DFT results

zinc-blende InP (F-43m), Bi on P's site, neutral / hybrid DFT (HSE06) / separation between the bismuth atom and each of its 4 nearest indium atoms: 2.78 Å / spring constant along the Bi–In axis for each of the 4 nearest In atoms: 6.4 eV/Å²